Computed values

HISS+SOC gives the (100) surface of Pb4SnS5 (I4/m) (9.3 Å film) (remark: doubtful: the cells may differ in a second way, such as a distortion that only some of them made, so their differences needn't come from the stated change) a conduction band minimum below the vacuum level of 3.5 eV.

GGA-PBEsol gives a neutral Ti vacancy in Ti2CGe MAX phase (P63/mmc) (32-atom cell) a density of states N(E) averaged over approximately EF ± 0.4 eV of 0.358 states/eV per atom.

rVV10 gives the ordered In₀.₅Ga₀.₅S (100) surface (P2₁/m, #11) (12.7 Å slab) an ionisation energy of 5.3 eV.

GGA-PBEsol gives ZnSc₃N (R-3c, #167) a frequency of the lowest Γ-point optical mode (negative values denote imaginary frequencies) of 40.58 cm⁻¹.

HSE06+D3(BJ) predicts that a sheet of Sb4S2SeTe3 (Cm) (2 layers) (remark: doubtful) has a conduction band minimum below the vacuum level of 5.8 eV.

r²SCAN gives Y₂TeSe₂ (C2/m, #12) an E_form of -2.0 eV/atom.

GGA-PBEsol predicts that the InWO₄ (010) surface (Cmmm, #65) (14.1 Å slab) has a density of states N(E) averaged over approximately EF ± 0.2 eV of 0.479 states/eV per atom.

optB86b-vdW gives Ti3VRu8Ni4 (I4/mmm) a density of states N(E) averaged over approximately EF ± 0.4 eV of 0.949 states/eV per atom.